Ba4Tl3InBi2As2 (space group Cm) / DFT-LDA / computed band gap: 0.73 eV